Computed values

With collision-limit rate theory on ωB97M-V//ωB97X-D3(BJ), we obtain for the protonolysis reaction SiH2I2(g) + HN(CH3)2(g) → SiH2IN(CH3)2(g) + HI(g) (remark: this method missed its lab check on rates; no saddle was found, and the real rate may be far lower) a log10 of an upper bound on the rate constant in cm³ molecule⁻¹ s⁻¹ (100 °C, high-pressure limit) of -10.9, a log10 of an upper bound on the rate constant in cm³ molecule⁻¹ s⁻¹ (200 °C, high-pressure limit) of -10.8, a log10 of an upper bound on the rate constant in cm³ molecule⁻¹ s⁻¹ (300 °C, high-pressure limit) of -10.8 and a log10 of an upper bound on the rate constant in cm³ molecule⁻¹ s⁻¹ (400 °C, high-pressure limit) of -10.7.
With collision-limit rate theory on PW6B95-D3(BJ)//ωB97X-D3(BJ), we obtain for the ligand-exchange pathway from HfHI3 + BH3 to HfH2I2 + BH2I in the gas phase (remark: not checked against measurements; no saddle was found, and the real rate may be far lower; the pair may be trapped as a complex) a log10 of an upper bound on the rate constant in cm³ molecule⁻¹ s⁻¹ (100 °C, high-pressure limit) of -25.8, a log10 of an upper bound on the rate constant in cm³ molecule⁻¹ s⁻¹ (200 °C, high-pressure limit) of -21.9, a log10 of an upper bound on the rate constant in cm³ molecule⁻¹ s⁻¹ (300 °C, high-pressure limit) of -19.4 and a log10 of an upper bound on the rate constant in cm³ molecule⁻¹ s⁻¹ (400 °C, high-pressure limit) of -17.6.
Calculations on the ligand-exchange pathway from TiHF3 + AlH3 to TiH2F2 + AlH2F in the gas phase with collision-limit rate theory on ωB97M-V//ωB97X-D3(BJ) (remark: not checked against measurements; no saddle was found, and the real rate may be far lower; one step's saddle wasn't found in DFT) yield a log10 of an upper bound on the rate constant in cm³ molecule⁻¹ s⁻¹ (100 °C, high-pressure limit) of -12.0, a log10 of an upper bound on the rate constant in cm³ molecule⁻¹ s⁻¹ (200 °C, high-pressure limit) of -11.2, a log10 of an upper bound on the rate constant in cm³ molecule⁻¹ s⁻¹ (300 °C, high-pressure limit) of -10.7 and a log10 of an upper bound on the rate constant in cm³ molecule⁻¹ s⁻¹ (400 °C, high-pressure limit) of -10.3.
Calculations on the gas-phase ligand exchange TaH(CH3)3Cl + AlH3 → TaH2(CH3)3 + AlH2Cl with collision-limit rate theory on PBE0-D3(BJ)//ωB97X-D3(BJ) (remark: not checked against measurements; no saddle was found, and the real rate may be far lower; the pair may be trapped as a complex) yield a log10 of an upper bound on the rate constant in cm³ molecule⁻¹ s⁻¹ (100 °C, high-pressure limit) of -10.2, a log10 of an upper bound on the rate constant in cm³ molecule⁻¹ s⁻¹ (200 °C, high-pressure limit) of -9.8, a log10 of an upper bound on the rate constant in cm³ molecule⁻¹ s⁻¹ (300 °C, high-pressure limit) of -9.6 and a log10 of an upper bound on the rate constant in cm³ molecule⁻¹ s⁻¹ (400 °C, high-pressure limit) of -9.5.
With collision-limit rate theory on PW6B95-D3(BJ)//ωB97X-D3(BJ), we obtain for the protonolysis reaction ZrH2F2(g) + H2(g) → ZrH3F(g) + HF(g) (remark: the same calculation in ωB97M-V missed its lab check on rates; no saddle was found, and the real rate may be far lower) a log10 of an upper bound on the rate constant in cm³ molecule⁻¹ s⁻¹ (100 °C, high-pressure limit) of -40.8, a log10 of an upper bound on the rate constant in cm³ molecule⁻¹ s⁻¹ (200 °C, high-pressure limit) of -33.9, a log10 of an upper bound on the rate constant in cm³ molecule⁻¹ s⁻¹ (300 °C, high-pressure limit) of -29.5 and a log10 of an upper bound on the rate constant in cm³ molecule⁻¹ s⁻¹ (400 °C, high-pressure limit) of -26.3.
Calculations on the gas-phase ligand exchange TiH3F + AlH3 → TiH4 + AlH2F with collision-limit rate theory on PBE0-D3(BJ)//ωB97X-D3(BJ) (remark: not checked against measurements; no saddle was found, and the real rate may be far lower; the pair may be trapped as a complex) yield a log10 of an upper bound on the rate constant in cm³ molecule⁻¹ s⁻¹ (100 °C, high-pressure limit) of -18.1, a log10 of an upper bound on the rate constant in cm³ molecule⁻¹ s⁻¹ (200 °C, high-pressure limit) of -16.2, a log10 of an upper bound on the rate constant in cm³ molecule⁻¹ s⁻¹ (300 °C, high-pressure limit) of -14.9 and a log10 of an upper bound on the rate constant in cm³ molecule⁻¹ s⁻¹ (400 °C, high-pressure limit) of -14.0.
With collision-limit rate theory on PBE0-D3(BJ)//ωB97X-D3(BJ), we obtain for the ligand-exchange pathway from ScCl3 + GeH4 to ScHCl2 + GeH3Cl in the gas phase (remark: not checked against measurements; no saddle was found, and the real rate may be far lower) a log10 of an upper bound on the rate constant in cm³ molecule⁻¹ s⁻¹ (100 °C, high-pressure limit) of -29.9, a log10 of an upper bound on the rate constant in cm³ molecule⁻¹ s⁻¹ (200 °C, high-pressure limit) of -25.2, a log10 of an upper bound on the rate constant in cm³ molecule⁻¹ s⁻¹ (300 °C, high-pressure limit) of -22.1 and a log10 of an upper bound on the rate constant in cm³ molecule⁻¹ s⁻¹ (400 °C, high-pressure limit) of -19.9.
Calculations on the gas-phase ligand exchange WH2Cl3 + BH3 → WH3Cl2 + BH2Cl with collision-limit rate theory on PW6B95-D3(BJ)//ωB97X-D3(BJ) (remark: not checked against measurements; no saddle was found, and the real rate may be far lower; a structure keeps a stray imaginary mode; strong spin-orbit coupling is left out) yield a log10 of an upper bound on the rate constant in cm³ molecule⁻¹ s⁻¹ (100 °C, high-pressure limit) of -10.2, a log10 of an upper bound on the rate constant in cm³ molecule⁻¹ s⁻¹ (200 °C, high-pressure limit) of -9.9, a log10 of an upper bound on the rate constant in cm³ molecule⁻¹ s⁻¹ (300 °C, high-pressure limit) of -9.8 and a log10 of an upper bound on the rate constant in cm³ molecule⁻¹ s⁻¹ (400 °C, high-pressure limit) of -9.6.
With collision-limit rate theory on CCSD(T)//ωB97X-D3(BJ), we obtain for the gas-phase abstraction reaction of Br atoms with Si(CH3)4 to give Si(CH2)(CH3)3 and HBr (remark: this method's rates of abstraction were about tenfold off measurements; no saddle was found, and the real rate may be far lower) a log10 of an upper bound on the rate constant in cm³ molecule⁻¹ s⁻¹ (100 °C, high-pressure limit) of -14.6, a log10 of an upper bound on the rate constant in cm³ molecule⁻¹ s⁻¹ (200 °C, high-pressure limit) of -12.8, a log10 of an upper bound on the rate constant in cm³ molecule⁻¹ s⁻¹ (300 °C, high-pressure limit) of -11.7 and a log10 of an upper bound on the rate constant in cm³ molecule⁻¹ s⁻¹ (400 °C, high-pressure limit) of -10.9.
With collision theory for hard spheres 5 Å across, we obtain for the gas-phase insertion reaction of SiHCl with Ga(CH3)3 giving Ga(SiHClCH3)(CH3)2 (remark: not checked against measurements; no saddle was found, and the real rate may be far lower; may be far slower at low pressure) a log10 of an upper bound on the rate constant in cm³ molecule⁻¹ s⁻¹ (100 °C, high-pressure limit) of -9.5, a log10 of an upper bound on the rate constant in cm³ molecule⁻¹ s⁻¹ (200 °C, high-pressure limit) of -9.4, a log10 of an upper bound on the rate constant in cm³ molecule⁻¹ s⁻¹ (300 °C, high-pressure limit) of -9.4 and a log10 of an upper bound on the rate constant in cm³ molecule⁻¹ s⁻¹ (400 °C, high-pressure limit) of -9.3.
With collision-limit rate theory on ωB97M-V//ωB97X-D3(BJ), we obtain for the gas-phase protonolysis SnCl2 + (CH3)2NNH2 → Sn(CH3N(CH3)NH)Cl + HCl (remark: this method missed its lab check on rates; no saddle was found, and the real rate may be far lower) a log10 of an upper bound on the rate constant in cm³ molecule⁻¹ s⁻¹ (100 °C, high-pressure limit) of -20.7, a log10 of an upper bound on the rate constant in cm³ molecule⁻¹ s⁻¹ (200 °C, high-pressure limit) of -18.7, a log10 of an upper bound on the rate constant in cm³ molecule⁻¹ s⁻¹ (300 °C, high-pressure limit) of -17.4 and a log10 of an upper bound on the rate constant in cm³ molecule⁻¹ s⁻¹ (400 °C, high-pressure limit) of -16.4.
Calculations on the gas-phase ligand exchange Zr(C2H5)F3 + Zn(C2H5)2 → Zr(C2H5)2F2 + Zn(C2H5)F with collision-limit rate theory on ωB97M-V//ωB97X-D3(BJ) (remark: not checked against measurements; no saddle was found, and the real rate may be far lower) yield a log10 of an upper bound on the rate constant in cm³ molecule⁻¹ s⁻¹ (100 °C, high-pressure limit) of -25.6, a log10 of an upper bound on the rate constant in cm³ molecule⁻¹ s⁻¹ (200 °C, high-pressure limit) of -22.1, a log10 of an upper bound on the rate constant in cm³ molecule⁻¹ s⁻¹ (300 °C, high-pressure limit) of -19.9 and a log10 of an upper bound on the rate constant in cm³ molecule⁻¹ s⁻¹ (400 °C, high-pressure limit) of -18.3.
With collision-limit rate theory on ωB97M-V//ωB97X-D3(BJ), we obtain for CuI(g) + CH3CH(CH3)OH(g) → Cu(CH3CH(CH3)O)(g) + HI(g) (remark: this method missed its lab check on rates; no saddle was found, and the real rate may be far lower; the pair may be trapped as a complex) a log10 of an upper bound on the rate constant in cm³ molecule⁻¹ s⁻¹ (100 °C, high-pressure limit) of -33.1, a log10 of an upper bound on the rate constant in cm³ molecule⁻¹ s⁻¹ (200 °C, high-pressure limit) of -28.3, a log10 of an upper bound on the rate constant in cm³ molecule⁻¹ s⁻¹ (300 °C, high-pressure limit) of -25.1 and a log10 of an upper bound on the rate constant in cm³ molecule⁻¹ s⁻¹ (400 °C, high-pressure limit) of -22.9.
Calculations on the protonolysis reaction ScHCl2(g) + H2(g) → ScH2Cl(g) + HCl(g) with collision-limit rate theory on PW6B95-D3(BJ)//ωB97X-D3(BJ) (remark: the same calculation in ωB97M-V missed its lab check on rates; no saddle was found, and the real rate may be far lower) yield a log10 of an upper bound on the rate constant in cm³ molecule⁻¹ s⁻¹ (100 °C, high-pressure limit) of -38.9, a log10 of an upper bound on the rate constant in cm³ molecule⁻¹ s⁻¹ (200 °C, high-pressure limit) of -32.4, a log10 of an upper bound on the rate constant in cm³ molecule⁻¹ s⁻¹ (300 °C, high-pressure limit) of -28.1 and a log10 of an upper bound on the rate constant in cm³ molecule⁻¹ s⁻¹ (400 °C, high-pressure limit) of -25.1.
Calculations on the gas-phase insertion reaction of SiF2 with HfI4 giving Hf(SiF2I)I3 with collision-limit rate theory on r²SCAN-D4//ωB97X-D3(BJ) (remark: the same calculation in ωB97M-V missed its lab check on rates; no saddle was found, and the real rate may be far lower; may be far slower at low pressure; the bond is only partly broken in the product) yield a log10 of an upper bound on the rate constant in cm³ molecule⁻¹ s⁻¹ (100 °C, high-pressure limit) of -9.5, a log10 of an upper bound on the rate constant in cm³ molecule⁻¹ s⁻¹ (200 °C, high-pressure limit) of -9.5, a log10 of an upper bound on the rate constant in cm³ molecule⁻¹ s⁻¹ (300 °C, high-pressure limit) of -9.6 and a log10 of an upper bound on the rate constant in cm³ molecule⁻¹ s⁻¹ (400 °C, high-pressure limit) of -9.9.
Calculations on the ligand-exchange pathway from TaHCl4 + AlH3 to TaH2Cl3 + AlH2Cl in the gas phase with collision-limit rate theory on ωB97M-V//ωB97X-D3(BJ) (remark: not checked against measurements; no saddle was found, and the real rate may be far lower; one step's saddle wasn't found in DFT; the pair may be trapped as a complex) yield a log10 of an upper bound on the rate constant in cm³ molecule⁻¹ s⁻¹ (100 °C, high-pressure limit) of -9.4, a log10 of an upper bound on the rate constant in cm³ molecule⁻¹ s⁻¹ (200 °C, high-pressure limit) of -9.3, a log10 of an upper bound on the rate constant in cm³ molecule⁻¹ s⁻¹ (300 °C, high-pressure limit) of -9.3 and a log10 of an upper bound on the rate constant in cm³ molecule⁻¹ s⁻¹ (400 °C, high-pressure limit) of -9.2.
Calculations on the protonolysis reaction Sc(OH)2Br(g) + H2O(g) → Sc(OH)3(g) + HBr(g) with collision-limit rate theory on PBE0-D3(BJ)//ωB97X-D3(BJ) (remark: the same calculation in ωB97M-V missed its lab check on rates; no saddle was found, and the real rate may be far lower; a structure keeps a stray imaginary mode) yield a log10 of an upper bound on the rate constant in cm³ molecule⁻¹ s⁻¹ (100 °C, high-pressure limit) of -17.7, a log10 of an upper bound on the rate constant in cm³ molecule⁻¹ s⁻¹ (200 °C, high-pressure limit) of -15.9, a log10 of an upper bound on the rate constant in cm³ molecule⁻¹ s⁻¹ (300 °C, high-pressure limit) of -14.7 and a log10 of an upper bound on the rate constant in cm³ molecule⁻¹ s⁻¹ (400 °C, high-pressure limit) of -13.9.
Calculations on the gas-phase protolysis Rh(hfac)(CO)2 + H2O2 → Rh(OOH)(CO)2 + Hhfac (Hhfac: hexafluoroacetylacetone (enol), hfac: hexafluoroacetylacetonate) with collision-limit rate theory on PBE0-D3(BJ)//ωB97X-D3(BJ) (remark: the same calculation in ωB97M-V missed its lab check on rates; no saddle was found, and the real rate may be far lower; a second search found a slower path, over a saddle) yield a log10 of an upper bound on the rate constant in cm³ molecule⁻¹ s⁻¹ (100 °C, high-pressure limit) of -21.5, a log10 of an upper bound on the rate constant in cm³ molecule⁻¹ s⁻¹ (200 °C, high-pressure limit) of -18.5, a log10 of an upper bound on the rate constant in cm³ molecule⁻¹ s⁻¹ (300 °C, high-pressure limit) of -16.5 and a log10 of an upper bound on the rate constant in cm³ molecule⁻¹ s⁻¹ (400 °C, high-pressure limit) of -15.1.
Calculations on the ligand-exchange pathway from RhCl(CO)2 + BBr3 to RhBr(CO)2 + BBr2Cl in the gas phase with collision theory for hard spheres 5 Å across (remark: not checked against measurements; no saddle was found, and the real rate may be far lower) yield a log10 of an upper bound on the rate constant in cm³ molecule⁻¹ s⁻¹ (100 °C, high-pressure limit) of -9.7, a log10 of an upper bound on the rate constant in cm³ molecule⁻¹ s⁻¹ (200 °C, high-pressure limit) of -9.6, a log10 of an upper bound on the rate constant in cm³ molecule⁻¹ s⁻¹ (300 °C, high-pressure limit) of -9.6 and a log10 of an upper bound on the rate constant in cm³ molecule⁻¹ s⁻¹ (400 °C, high-pressure limit) of -9.5.
Calculations on the protonolysis reaction ScClF2(g) + HF(g) → ScF3(g) + HCl(g) with collision-limit rate theory on CCSD(T)//ωB97X-D3(BJ) (remark: the same calculation in ωB97M-V missed its lab check on rates; no saddle was found, and the real rate may be far lower) yield a log10 of an upper bound on the rate constant in cm³ molecule⁻¹ s⁻¹ (100 °C, high-pressure limit) of -9.3, a log10 of an upper bound on the rate constant in cm³ molecule⁻¹ s⁻¹ (200 °C, high-pressure limit) of -9.3, a log10 of an upper bound on the rate constant in cm³ molecule⁻¹ s⁻¹ (300 °C, high-pressure limit) of -9.3 and a log10 of an upper bound on the rate constant in cm³ molecule⁻¹ s⁻¹ (400 °C, high-pressure limit) of -9.3.
With collision-limit rate theory on r²SCAN-D4//ωB97X-D3(BJ), we obtain for the gas-phase ligand exchange ScH2Cl + BH3 → ScH3 + BH2Cl (remark: not checked against measurements; no saddle was found, and the real rate may be far lower; the pair may be trapped as a complex) a log10 of an upper bound on the rate constant in cm³ molecule⁻¹ s⁻¹ (100 °C, high-pressure limit) of -28.3, a log10 of an upper bound on the rate constant in cm³ molecule⁻¹ s⁻¹ (200 °C, high-pressure limit) of -24.3, a log10 of an upper bound on the rate constant in cm³ molecule⁻¹ s⁻¹ (300 °C, high-pressure limit) of -21.6 and a log10 of an upper bound on the rate constant in cm³ molecule⁻¹ s⁻¹ (400 °C, high-pressure limit) of -19.8.
Calculations on the ligand-exchange pathway from BH2Br + AlH3 to BH3 + AlH2Br in the gas phase with collision theory for hard spheres 5 Å across (remark: not checked against measurements; no saddle was found, and the real rate may be far lower; the pair may be trapped as a complex) yield a log10 of an upper bound on the rate constant in cm³ molecule⁻¹ s⁻¹ (100 °C, high-pressure limit) of -9.3, a log10 of an upper bound on the rate constant in cm³ molecule⁻¹ s⁻¹ (200 °C, high-pressure limit) of -9.3, a log10 of an upper bound on the rate constant in cm³ molecule⁻¹ s⁻¹ (300 °C, high-pressure limit) of -9.2 and a log10 of an upper bound on the rate constant in cm³ molecule⁻¹ s⁻¹ (400 °C, high-pressure limit) of -9.2.
With collision-limit rate theory on ωB97M-V//ωB97X-D3(BJ), we obtain for the protonolysis reaction TiH3F(g) + H2(g) → TiH4(g) + HF(g) (remark: this method missed its lab check on rates; no saddle was found, and the real rate may be far lower) a log10 of an upper bound on the rate constant in cm³ molecule⁻¹ s⁻¹ (100 °C, high-pressure limit) of -41.2, a log10 of an upper bound on the rate constant in cm³ molecule⁻¹ s⁻¹ (200 °C, high-pressure limit) of -34.3, a log10 of an upper bound on the rate constant in cm³ molecule⁻¹ s⁻¹ (300 °C, high-pressure limit) of -29.8 and a log10 of an upper bound on the rate constant in cm³ molecule⁻¹ s⁻¹ (400 °C, high-pressure limit) of -26.7.
Calculations on the gas-phase protolysis Cu(acac)2 + CH3CH(CH3)OH → Cu(CH3CH(CH3)O)(acac) + Hacac (Hacac: acetylacetone (enol), acac: acetylacetonate) with collision-limit rate theory on ωB97M-V//ωB97X-D3(BJ) (remark: this method missed its lab check on rates; no saddle was found, and the real rate may be far lower) yield a log10 of an upper bound on the rate constant in cm³ molecule⁻¹ s⁻¹ (100 °C, high-pressure limit) of -22.2, a log10 of an upper bound on the rate constant in cm³ molecule⁻¹ s⁻¹ (200 °C, high-pressure limit) of -19.3, a log10 of an upper bound on the rate constant in cm³ molecule⁻¹ s⁻¹ (300 °C, high-pressure limit) of -17.4 and a log10 of an upper bound on the rate constant in cm³ molecule⁻¹ s⁻¹ (400 °C, high-pressure limit) of -16.0.
With collision-limit rate theory on r²SCAN-D4//ωB97X-D3(BJ), we obtain for the protonolysis reaction YCl3 + CH3CH(CH3)OH → Y(CH3CH(CH3)O)Cl2 + HCl in the gas phase (remark: the same calculation in ωB97M-V missed its lab check on rates; no saddle was found, and the real rate may be far lower; the pair may be trapped as a complex) a log10 of an upper bound on the rate constant in cm³ molecule⁻¹ s⁻¹ (100 °C, high-pressure limit) of -14.0, a log10 of an upper bound on the rate constant in cm³ molecule⁻¹ s⁻¹ (200 °C, high-pressure limit) of -13.2, a log10 of an upper bound on the rate constant in cm³ molecule⁻¹ s⁻¹ (300 °C, high-pressure limit) of -12.6 and a log10 of an upper bound on the rate constant in cm³ molecule⁻¹ s⁻¹ (400 °C, high-pressure limit) of -12.3.
Calculations on the protonolysis reaction YCl3(g) + HI(g) → YCl2I(g) + HCl(g) with collision-limit rate theory on CCSD(T)//ωB97X-D3(BJ) (remark: the same calculation in ωB97M-V missed its lab check on rates; no saddle was found, and the real rate may be far lower) yield a log10 of an upper bound on the rate constant in cm³ molecule⁻¹ s⁻¹ (100 °C, high-pressure limit) of -10.1, a log10 of an upper bound on the rate constant in cm³ molecule⁻¹ s⁻¹ (200 °C, high-pressure limit) of -9.9, a log10 of an upper bound on the rate constant in cm³ molecule⁻¹ s⁻¹ (300 °C, high-pressure limit) of -9.8 and a log10 of an upper bound on the rate constant in cm³ molecule⁻¹ s⁻¹ (400 °C, high-pressure limit) of -9.8.
With collision theory for hard spheres 5 Å across, we obtain for the vapor-phase conversion of Rh(CH2CHCH2)(CO) into RhH(CH2CHCH2)(SiCl3)(CO) via SiHCl3 oxidative addition (remark: not checked against measurements; no saddle was found, and the real rate may be far lower; may be far slower at low pressure) a log10 of an upper bound on the rate constant in cm³ molecule⁻¹ s⁻¹ (100 °C, high-pressure limit) of -9.6, a log10 of an upper bound on the rate constant in cm³ molecule⁻¹ s⁻¹ (200 °C, high-pressure limit) of -9.5, a log10 of an upper bound on the rate constant in cm³ molecule⁻¹ s⁻¹ (300 °C, high-pressure limit) of -9.5 and a log10 of an upper bound on the rate constant in cm³ molecule⁻¹ s⁻¹ (400 °C, high-pressure limit) of -9.5.